Task: estimate the G0W0 from HSE06 result for FeVF6 [R-3] (start: HSE06).
Answer: HSE06+G0W0 band gap 4.30 eV, minimum direct quasiparticle gap within a single spin channel (G_0W_0, HSE06 starting point) 4.47 eV, splitting between majority- and minority-spin conduction band edges in HSE06-based G0W0 2.09 eV and valence band edge spin splitting (HSE06+G0W0) 2.99 eV

Q: What does r2SCAN+rVV10 give for rhombohedral Ba2NCl [R-3m]?
A: The cell volume per atom is 27.3 Å^3/atom.

Q: What does HSE06 give for rhombohedral CaSn(BO3)2 [R-3]?
A: The calculated band gap is 5.88 eV.

Q: What does r2SCAN give for rhombohedral Na2MnVBr6 [R3]?
A: The calculated band gap is 1.96 eV.

Q: What does r2SCAN give for LiTlPdF6 [R-3]?
A: The formation energy per atom is -2.02 eV atom⁻¹.

Q: What does r2SCAN+U give for RaNd2FeO5 [I4/mcm]?
A: The formation energy per atom is -3.01 eV atom⁻¹.

Q: What does r2SCAN give for half-Heusler LuPtSb?
A: The formation energy per atom is -1.31 eV atom⁻¹.

Task: estimate the r2SCAN result for Ti3Fe2NiGe3 [Amm2].
Answer: largest atomic magnetic moment 2.34 Bohr magnetons, μ_0M_s 0.00 T, magnitude of the spin polarisation P at the Fermi energy 0.0 % and ferromagnetic stabilization energy relative to the lowest competing magnetic order -6 meV per magnetic atom

Q: What does r2SCAN give for orthorhombic Fe4Co5Ge3 [Imm2]?
A: The calculated band gap is 0.00 eV.

Q: What does r2SCAN with spin-orbit coupling give for NaSbSe2 [Cc]?
A: The VBM spin splitting (r2SCAN) is 63 meV, the valence-band-edge Rashba constant calculated with r²SCAN is 0.49 eV Å, the single-axis spin fraction at the valence band edge in r²SCAN is 72 %, the conduction-band-edge spin splitting calculated with r²SCAN is 44 meV and the ΔE_valley (VBM, r2SCAN) is 0.000 meV.

Q: What does PBEsol+U+V give for orthorhombic rubidium ferrite [P2_12_12_1] (element: Fe)?
A: The average U value from linear response theory is 6.43 eV, the linear-response inter-site V averaged over the ligands is 1.64 eV and the d-orbital contribution to the valence band maximum from PBEsol+U+V is 13 %.

Task: estimate the r2SCAN+U+rVV10 result for orthorhombic rhodium oxyhydroxide [Cmc2_1] (spin polarization neglected).
Answer: calculated density 6.06 g/cm3

Q: What does r2SCAN give for orthorhombic LiCrH2O [Imm2]?
A: The largest atomic magnetic moment is 2.14 Bohr magnetons, the μ_0M_s is 0.00 T and the ferromagnetic stabilization energy relative to the lowest competing magnetic order is -59 meV per magnetic atom.

Task: estimate the r2SCAN+U result for orthorhombic Ca2NiO2(PO4) [Cmc2_1].
Answer: formation energy per atom -2.62 eV atom⁻¹

Task: estimate the HSE06 result for tetragonal Tl2CaSnTe4 [I-42m].
Answer: calculated minimum direct band gap 1.24 eV and calculated density 6.40 g/cm3

In experiments on KClO4 (Pnma), the band gap is 6.0 eV (approximate value).
Q: What does HSE06 give for KClO4 [I41/a]?
A: The calculated minimum direct band gap is 7.81 eV.